Simulation summary

With r2SCAN+rVV10//rev-vdW-DF2, we obtain for the reaction Ir(CH3NC(CH2)NCH3)* → Ir* + CH3NC(CH2)NCH3* on Si-terminated IrSi(011) (axes b < a < c) (remark: the same calculation in rev-vdW-DF2 missed its lab check) an Ea from the adsorbed reactant of 1.17 eV.
With r2SCAN+rVV10 on rev-vdW-DF2 geometries, we obtain for an ordered monolayer of the carboxylic acid C9H18O2 (R-COOH → RCOO* + H*, R = octyl, H* on a surface anion) on clean (001) surface of monoclinic HfO2 (2.53 molecules per nm², 2 per cell) (remark: this kind of calculation missed its lab check; such changes were mostly too negative; includes a rearrangement of the surface) a surface-dipole contribution to the work function change on coating (vacuum-level step, no band bending) of -1.63 eV.
Calculations on EtCOOH adsorbed on bare CoSi2(111), ending in a Si-Co-Si trilayer (coverage 0.91 per nm², reacted: split into C3H5O (on Co and Si) and OH (on Si), 1 C-O bond opened) with r2SCAN+rVV10 (remark: not checked against measurements; other products may be lower) yield an adsorption energy of the reacted state relative to the gas-phase molecule (negative if exothermic) of -1.96 eV.
With HSE06 on r2SCAN geometries, we obtain for an H atom (neighbours Ga at 1.68 Å (which has 4 O), Ga at 1.71 Å (3 O); nearest O at 2.50 and 2.69 Å) at an O vacancy holding one H (charge -1; as H on metal; the missing O was bonded to 3 Ga; nearest metals Ga at 1.8 Å, Ga at 1.9 Å, Ga at 2.2 Å, Ga at 3.3 Å and Ga at 3.9 Å) in amorphous In-Ga oxide (In:Ga = 1:5) (remark: such values missed their lab check, which had only other elements; a learned potential made the glass; metals trap two of the electrons, and in HSE06 such forms are almost never as stable as charge +1) a quadrupolar coupling C_Q(²H) of 0.078 MHz and a η (EFG) of 0.35.
With binary-encounter-Bethe (BEB) theory on Hartree-Fock orbitals with an ωB97M-V threshold, we obtain for gaseous InO2 (name: indium dioxide) (remark: not checked against measurements) an electron-impact total ionization cross section (TICS) at 70 eV of 6.39 Å², an electron-impact total ionization cross section (TICS) at 100 eV of 6.58 Å², an electron-impact total ionization cross section (TICS) at 200 eV of 5.79 Å², an electron-impact total ionization cross section (TICS) at 500 eV of 3.74 Å² and an electron-impact total ionization cross section (TICS) at 1000 eV of 2.37 Å².
Calculations on an O atom (bonded to 2 In and 1 Ga; 1.62 Å from the defect) at interstitial H (charge -1; as a hydroxyl; nearest metals Ga at 2.4 Å, In at 2.7 Å, In at 2.8 Å, In at 2.8 Å and In at 3.2 Å) in non-crystalline In-Ga oxide of metal composition In:Ga = 2:1 with r2SCAN (remark: not checked against measurements; a learned potential made the glass; it may ionize in a larger cell; metals trap two of the electrons, and in HSE06 such forms are almost never as stable as charge +1; without the cell's charged background, about 0.2 eV higher per unit of positive charge; with the core hole its sign may differ) yield an O 1s XPS binding energy shift (initial-state approximation) referenced to the mean of all O sites in the defect-free film of 0.17 eV and an initial-state contribution to the O 1s binding energy shift, referenced to the same atom with no defect present of 0.37 eV.
With LAK on r2SCAN geometries, we obtain for a Zn atom (neighbours O at 1.89, 1.93 and 1.99 Å; H at 1.66 Å; nearest metal Zn at 2.95 Å; 1.66 Å from the defect) at interstitial H (charge -1; as H on metal; nearest metals Zn at 1.7 Å, In at 1.9 Å, Zn at 2.5 Å, Zn at 3.2 Å and In at 3.3 Å) in amorphous In-Zn oxide (In:Zn = 1:1) (remark: such values missed their lab check; a learned potential made the glass; usually not the lowest form at this charge) a ⁶⁷Zn quadrupolar coupling constant C_Q of 20.8 MHz and a η (EFG) of 0.46.
Calculations on a single Au adatom on bare α-quartz SiO2(0001), closed by siloxane bridges with rev-vdW-DF2 (remark: the same calculation in r2SCAN+rVV10 missed its lab check on metal adatoms) yield an adsorption energy referenced to the isolated gas-phase atom (negative if bound) of -0.169 eV.
Calculations on a Hf atom (in C9H17HfN2; bonded to 2 N and 5 C, and to 2 Si of the surface) of the adsorbed product of the step HfCp(NMe2)3 → Hf(C5H5)(NMe2)2* + NMe2* on bare Si(100) p(2×2) surface with tilted dimers (coverage 0.85 per nm²) with r2SCAN ΔSCF on r2SCAN+rVV10 geometries (remark: its lab check passed, but had no case like this; its calibration, in a metal, may not carry over; the product may have lower forms; less sure, as electrons probably drifted into a level that the hole pulls down; less sure for a transition metal in a compound) yield a Hf 4f7/2 BE (vs. E_vac of the adsorbate-free surface, one-point calibration to experiment) of 21.06 eV.
Calculations on the gas-phase dissociative electron attachment e⁻ + AlH3(NMe3) → AlH2(NMe3) + H⁻ with CCSD(T)//ωB97X-D3(BJ) (remark: not checked against measurements) yield a thermochemical threshold at 0 K of 3.04 eV.
With LAK on r2SCAN geometries, we obtain for an H atom (of a hydroxyl; nearest O at 0.971 and 2.15 Å; its O has Ga at 2.02 Å (which has 5 O), Ga at 2.02 Å (5 O), Zn at 2.29 Å (5 O)) at interstitial H (charge -1; as a hydroxyl; nearest metals Ga at 2.5 Å, Ga at 2.6 Å, Zn at 2.7 Å, Zn at 2.7 Å and Zn at 3.0 Å) in a-InGaZnO (In:Ga:Zn = 2:1:2) (remark: such values missed their lab check, which had only other elements; a learned potential made the glass; it may ionize in a larger cell; metals trap two of the electrons, and in HSE06 such forms are almost never as stable as charge +1; includes a lasting rearrangement of the glass) a quadrupolar coupling C_Q(²H) of 0.279 MHz and a η (EFG) of 0.07.
Calculations on yttrium- and phosphorus-doped TiO2 anatase (1 Y and 1 P in place of titanium in 8 formula units) (lowest arrangement found, stress-free, space group Cm, the ideal anatase cell's axes a ≤ b, single domain at 0 K and fixed strain) with PBEsol (remark: the same calculation in r2SCAN+rVV10 missed its lab check; the anatase cell is partly reconstructed) yield an effective dielectric constant along the b axis over a ±1 MV/cm field range of 36.0, an induced polarization along b at 1 MV/cm (stiffer sense) of 3.09 μC cm⁻², an energy stored per unit volume in a 1 MV/cm field along the stiffer of the ±b directions of 1.53 J/cm³, a ΔPb from 0 to 1 MV/cm (E ∥ b, softer sense) of 3.12 μC cm⁻² and an energy storage density at 1 MV/cm along b, in the softer direction of 1.55 J/cm³.
With scalar-relativistic MP2, we obtain for an isolated pair of neutral Tl and Bi atoms (lowest electronic state found, relative to the separate atoms) (remark: not checked against measurements; less sure, as one determinant describes the pair poorly) a pair interaction energy at an interatomic distance of 0.9 Å of 701.3 eV.
With LAK on r2SCAN geometries, we obtain for an O atom (bonded to 2 In and 2 Zn; 3.84 Å from the defect) at interstitial H (charge -1; as H on metal; nearest metals Zn at 1.7 Å, Zn at 1.8 Å, In at 2.1 Å, In at 3.1 Å and In at 3.3 Å) in a-InGaZnO (In:Ga:Zn = 2:1:1) (remark: such values missed their lab check; a learned potential made the glass; usually not the lowest form at this charge) a ¹⁷O quadrupole coupling constant (C_Q) of 1.41 MHz.
Calculations on randomly distributed substitutional O on N sites in dimolybdenum nitride [#141] (12.0 per 100 lattice sites, or 36% of the N sites, atoms at rest, averaged over directions) with r2SCAN + Kubo-Greenwood on PBEsol geometries (remark: not checked against measurements; may be somewhat high, as the method gives the perfect crystal a resistivity too; the perfect host distorts too; even the perfect host changes shape in PBEsol, so it may not keep this structure; a cell changed shape, which a film might not allow) yield a ρ0 of 39.4 uOhm cm and a concentration-normalised residual resistivity of the defects of 3.3 μΩ cm per % of sites.
With RPBE//rev-vdW-DF2, we obtain for CO adsorbed on Al/Rh-terminated RhAl(110) (remark: the same calculation in rev-vdW-DF2 missed its lab check) an E_ads (negative if bound) of -1.52 eV and a ΔEf (vs. CH4(g), H2O(g), H2(g)) of 1.20 eV.
With transition-state theory on rev-vdW-DF2//r2SCAN+rVV10, we obtain for the reaction MoO2(acac)2 → MoO2(acac)* + acac* (MoO2(acac)2 = bis(acetylacetonato)dioxomolybdenum) on amorphous TiO2 with 4.1 OH per nm² (1.46 nm² cell, gas at 10 Pa) (remark: this method missed its lab check on sticking probabilities; a higher saddle may lie on the way; a lower, reacted state exists; an unconfirmed saddle; an upper limit; one patch of a glass that a learned potential made) an activation energy for reaction out of the adsorbed state from the Arrhenius equation at 250 °C of 0.69 eV, a log10 of the rate constant from the adsorbed state in s⁻¹ at 250 °C of 5.5, a log10 of the reverse rate constant in s⁻¹ at 250 °C of 5.5 and a log10 of the one-way (forward) rate per site in s⁻¹ at 250 °C, with no reverse reaction of 2.6.
With rev-vdW-DF2, we obtain for H2* on Ru(10-11) (remark: some starts fell apart, so it may be short-lived) a d(H_ads–Ru_surf), shortest of 1.76 Å and a r(H–H) within the adsorbate of 0.90 Å.
With HSE06-D3(BJ) on r2SCAN+rVV10 geometries, we obtain for AbA-BcB-AbA-BcB-stacked 4-layer MoSe2 (sites lettered from the bottom, anions in capitals) (remark: not checked against measurements) an electrostatic potential jump from the vacuum below to the vacuum above of -46.6 mV and a 2D sheet polarization normal to the plane (positive toward the top) of -0.413 pC/m.
Calculations on oxygen vacancy in Pt(111)/a-Al2O3/Pt(111) stack (2.2 Å from the electrode's outer plane at interface 2, at a site bonded to 2 Al + 1 Pt, 9.9×10¹³ per cm²) with r2SCAN (remark: one site in one model; another form of the defect shifts it differently; only its sign was checked against measurements) yield a ΔΦe, positive for increasing effective work function of -0.51 eV.
Calculations on the gas-phase reaction RuCp(allyl)(CO) + H2 → Ru(allyl)H(CO) + CpH with transition-state theory on ωB97M(2)//PBE0-D3(BJ) (remark: not checked against measurements; the saddle lies below the separated products; far from the other functionals; oxidative addition wasn't searched) yield a log10(k′/s⁻¹), with k′ the pseudo-first-order rate constant at 100 Pa co-reactant and 200 °C of -19.5, a log10(k′/s⁻¹), with k′ the pseudo-first-order rate constant at 100 Pa co-reactant and 300 °C of -15.0 and a log10(k′/s⁻¹), with k′ the pseudo-first-order rate constant at 100 Pa co-reactant and 400 °C of -12.1.
Calculations on Cu solute at the bcc Mo Σ7 (321)[-111] STGB (substituting for Mo, 5.38 solute atoms per nm²) with r2SCAN + Landauer transport (remark: this method missed its lab check on pure metals' clean boundaries; may not be converged) yield a ΔRA relative to the clean boundary of 0.257 fΩ m², a resistance–area product (RA) of 1.02 fΩ m², a mean electron reflection probability of 54.9 % and a Landauer G/A of 0.5368 ×10¹⁵ S/m².
Calculations on a neutral molybdenum-site vacancy (VMo) in molybdenum monocarbide [#187] (removed Mo referred to the pure element) with r2SCAN+rVV10 on rescaled r2SCAN geometries (remark: not checked against measurements) yield an energy of formation of 6.14 eV.
Calculations on gaseous Ir(cyclo[C(CH2CH2)CHCHCHCH])(cod) (cod: 1,5-cyclooctadiene) with ωB97M-V//ωB97X-D3(BJ) yield a ground-state spin degeneracy 2S+1 of 2.